formula  system  theory  remark  Bader charge of O (ground state) [e]  Bader charge of O (with the core hole, counting its charge) [e]
hydroxylated monoclinic HfO2(-111), with 2.3 terminal OH and 2.3 bridging OH per nm²  surface O atom (bonded to 2 H and Hf; donating an H bond to O; 0.1 Å above the adsorbate-free surface's top heavy atom) beside reacted 2,2,6,6-tetramethyl-3,5-heptanedione (enol) (split into C11H19O2 (on Hf) and H (on O)), coverage 0.57 per nm²  r2SCAN on r2SCAN+rVV10 geometries  other products may be lower  -1.30  -0.87
clean m-ZrO2(-111)  surface O atom (bonded to H and 2 Zr; 0.1 Å above the adsorbate-free surface's top heavy atom) beside reacted H2Se (split into HSe (on Zr) and H (on O)), surface concentration Γ = 0.75 nm⁻²  r2SCAN on r2SCAN+rVV10 geometries  other products may be lower  -1.32  -0.82